GFN1-xTB (tight binding) gives Al7P3As2Sb2 [R3m] (-4.5% biaxial strain in the (0001) plane) a volume of 21.1 A^3/atom.

DFT-PBEsol gives ordered Sn0.5Ge0.5 [F-43m] ((001) plane strained biaxially by +3%) a volume of 29.4 A^3/atom.